First-principles data

We ran LDA on a neutral vacancy on the Se sublattice (3-fold site) in MgIn2Se4 (R-3m) (28-atom supercell, referenced to the pure elements) (remark: doubtful: it includes the strain energy of another functional's geometry) and found that its defect formation enthalpy ΔH_f is 2.55 eV.
We ran SevenNet-l3i5 (machine-learned potential) on a neutral In-on-Sc antisite in ScZnInO4 (R3m) (under +3% of biaxial strain in the (0001) plane, 28-atom cell, from the pure elements) and found that its defect formation enthalpy ΔH_f is 4.79 eV.
We ran LDA on a neutral vacancy on the Zn sublattice in smithsonite (ZnCO3) (R-3c) (40-atom supercell, referenced to the pure elements) (remark: doubtful: it includes the strain energy of another functional's geometry) and found that its defect formation enthalpy ΔH_f is 5.75 eV.
When a neutral Li self-interstitial in LiBiO3 (R-3) (40-atom supercell, referenced to the pure elements) is calculated with r2SCAN+rVV10, the defect formation enthalpy ΔH_f is -2.51 eV.
When a neutral vacancy on the Te sublattice in ordered GeS0.5Te0.5 (Cm) (biaxially strained by -2% in the (100) plane ({0001} in hexagonal notation), cell of 36 atoms, elemental reference states) is calculated with r²SCAN (remark: doubtful: it includes the strain energy of another functional's geometry), the defect formation enthalpy ΔH_f is 1.85 eV.
When a neutral Ge-on-Al antisite in LaAl2Ge2 (P-3m1) (under -1.5% of biaxial strain in the (0001) plane, 45-atom cell, from the pure elements) is calculated with PET-OMat-S (machine-learned potential), the defect formation enthalpy ΔH_f is 0.71 eV.
We ran SevenNet-0 (machine-learned potential) on a neutral vacancy on the Al sublattice (site 1 of 2) in AlF3 (Cmcm) (24-atom supercell, F-rich conditions) and found that its defect formation enthalpy ΔH_f is 3.45 eV.
We ran PBE on a neutral As self-interstitial in ordered In0.5Ga0.5As (P-4m2) (24-atom supercell, referenced to the pure elements) (remark: doubtful: it includes the strain energy of another functional's geometry) and found that its defect formation enthalpy ΔH_f is 3.03 eV.
We ran r²SCAN on a neutral Ga-on-As antisite defect (site 2 of 4) in ordered GaAs0.8Sb0.2 (Cm) (30-atom supercell, referenced to the pure elements) (remark: doubtful) and found that its defect formation enthalpy ΔH_f is 1.95 eV.
We ran PBE+D3(BJ) on a neutral S self-interstitial in Sb2SSeI2 (Pmn21) (24-atom supercell, referenced to the pure elements) and found that its defect formation enthalpy ΔH_f is 1.10 eV.
We ran SevenNet-l3i5 (machine-learned potential) on a neutral vacancy on the W sublattice in W2MoSi6 (C2/m) (27-atom supercell, referenced to the pure elements) and found that its defect formation enthalpy ΔH_f is 2.92 eV.
When a neutral vacancy on the Sc sublattice (site 1 of 2) in Sc4In3N7 (C2/m) (42-atom supercell, referenced to the pure elements) is calculated with PET-OMat-S+D3(BJ) (machine-learned potential), the defect formation enthalpy ΔH_f is 9.16 eV.